Formula & Symmetry & Functional & Remark & Static ε$_r$ \\
\hline
MgGa$_2$SiO$_6$ & R3 & r2SCAN+D3(BJ) & - & 12 \\
NaSeO$_4$ & P$\bar{1}$ & GGA-PBEsol & - & 6 \\
Ba2TeH2 & I4/mmm & r2SCAN meta-GGA & - & 12 \\
HgMgC$_4$N$_4$S$_4$ & I$\bar{4}$ & r2SCAN meta-GGA & - & 5 \\
TlPbBr$_3$ & R3c & r2SCAN meta-GGA & - & 21 \\
Lu2S2Te & Immm & GGA-PBEsol & - & 16 \\
BaHfS3 & R-3c & GGA-PBEsol & doubtful & 66 \\
ordered GaP$_{0.75}$As$_{0.25}$ & P3m1 & r2SCAN meta-GGA & - & 12 \\